reaction Rh(acac)(CO)2* → Rh(CH3C(O)CHC(CH2)O)(CO)2* + H* on Rh(100), acac: acetylacetonate / rev-vdW-DF2 (remark: this method missed its lab check) / activation barrier relative to the adsorbed reactant 0.50 eV / energy of the activated complex relative to the reactant in the gas phase -3.58 eV